First-principles data

formula, symmetry, method, remark, result
AlAgMg6, I4/mmm, EAM (force field), doubtful: it relaxed to a cell whose proportions differ from the given one's by over 8%, VRH shear modulus G 15.38 GPa; Hill Young's modulus EH 41.23 GPa; C11 51.72 GPa; C12 42.43 GPa; C13 35.94 GPa; C33 56.65 GPa
ZnPdNbTi, P4mm, PET-OMAD-S (machine-learned potential), -, VRH shear modulus G 45.14 GPa; Hill Young's modulus EH 123.2 GPa; C11 217.8 GPa; C12 98.30 GPa; C13 132.1 GPa; C33 201.6 GPa
AlRu4Ta2Ti, R-3m, PET-MAD-S 1.6 (machine-learned potential), -, VRH shear modulus G 92.29 GPa; Hill Young's modulus EH 237.8 GPa; C11 306.4 GPa; C12 122.3 GPa; C13 129.0 GPa; C33 312.7 GPa
MgSeO4, I-4, DFT-r2SCAN, -, VRH shear modulus G 6.71 GPa; Hill Young's modulus EH 17.07 GPa; C11 27.42 GPa; C12 -0.64 GPa; C13 10.21 GPa
Cd5HgS3Se3, Cm, Stillinger-Weber (force field), -, VRH shear modulus G 33.07 GPa; Hill Young's modulus EH 83.33 GPa; highest Gamma-point phonon wavenumber of the calculated cell 357.8 cm⁻¹; ΔE_mix vs. R3m Hg2SSe and R3m Cd2SSe -1.553 meV per atom; Poisson's ratio (Hill) 0.260; vL (polycrystal) 4.204 km/s
CdZn5S2SeTe3, Cm, PET-OMat-S (machine-learned potential), -, VRH shear modulus G 23.13 GPa; Hill Young's modulus EH 59.97 GPa; highest Gamma-point phonon wavenumber of the calculated cell 279.5 cm⁻¹; ΔE_mix vs. Cm Cd6S2SeTe3 and Cm Zn6S2SeTe3 -5.626 meV per atom; Poisson's ratio (Hill) 0.296; vL (polycrystal) 3.964 km/s
CuGe3As4, Pmn2_1, PET-OMat-S (machine-learned potential), -, VRH shear modulus G 18.51 GPa; Hill Young's modulus EH 49.99 GPa; Poisson's ratio (Hill) 0.350; vL (polycrystal) 3.978 km/s; transverse elastic wave velocity in the polycrystal 1.909 km/s; θD^el 222.3 K
GaOs2Co2, Cm, MACE-MPA-0 (machine-learned potential), -, VRH shear modulus G 84.07 GPa; Hill Young's modulus EH 220.8 GPa; highest Gamma-point phonon wavenumber of the calculated cell 163.4 cm⁻¹; ΔE_mix vs. I4/m Os4Ga and I4/m Co4Ga 24.44 meV per atom; Poisson's ratio (Hill) 0.313; vL (polycrystal) 4.566 km/s
FeOs2RuAl8, Pm, PET-OMat-S (machine-learned potential), -, VRH shear modulus G 81.75 GPa; Hill Young's modulus EH 209.5 GPa; highest Gamma-point phonon wavenumber of the calculated cell 426.3 cm⁻¹; ΔE_mix vs. Pmc21 OsRuAl4 and Pmc21 FeOsAl4 2.155 meV per atom; Poisson's ratio (Hill) 0.282; vL (polycrystal) 5.998 km/s
NiPdHf, I4mm, PET-OMat-S (machine-learned potential), -, VRH shear modulus G 45.68 GPa; Hill Young's modulus EH 124.7 GPa; C11 183.4 GPa; C12 150.8 GPa; C13 121.2 GPa; C33 237.7 GPa
Al5NAs4, Cm, PET-MAD-S 1.6 (machine-learned potential), -, VRH shear modulus G 50.03 GPa; Hill Young's modulus EH 124.4 GPa; Poisson's ratio (Hill) 0.244; vL (polycrystal) 6.253 km/s; transverse elastic wave velocity in the polycrystal 3.640 km/s; θD^el 444.9 K
Pd2FeS2, Ibam, PET-OMat-S (machine-learned potential), -, VRH shear modulus G 34.40 GPa; Hill Young's modulus EH 93.79 GPa; highest Gamma-point phonon wavenumber of the calculated cell 406.7 cm⁻¹; Poisson's ratio (Hill) 0.363; vL (polycrystal) 4.591 km/s; transverse elastic wave velocity in the polycrystal 2.127 km/s
Hg2SiTe4, I-42m, PET-MAD-S 1.6 (machine-learned potential), -, VRH shear modulus G 11.52 GPa; Hill Young's modulus EH 29.89 GPa; C11 34.86 GPa; C12 14.42 GPa; C13 22.63 GPa; C33 34.23 GPa
V5NbC4, P4/m, DFT-HSE06, doubtful, VRH shear modulus G 175.4 GPa; Poisson's ratio (Hill) 0.262; vL (polycrystal) 8.914 km/s; transverse elastic wave velocity in the polycrystal 5.060 km/s; θD^el 788.4 K
Cu2Sr3BaO6, C2, MACE-MPA-0 (machine-learned potential), -, VRH shear modulus G 50.74 GPa; Hill Young's modulus EH 128.8 GPa; highest Gamma-point phonon wavenumber of the calculated cell 472.3 cm⁻¹; ΔE_mix vs. Immm Ba2CuO3 and Immm Sr2CuO3 18.82 meV per atom; Poisson's ratio (Hill) 0.270; vL (polycrystal) 5.397 km/s
ZnMgGe2P4, I-4, PET-OMat-S (machine-learned potential), -, VRH shear modulus G 38.94 GPa; Hill Young's modulus EH 98.03 GPa; C11 104.3 GPa; C12 49.45 GPa; C13 50.66 GPa; C33 99.70 GPa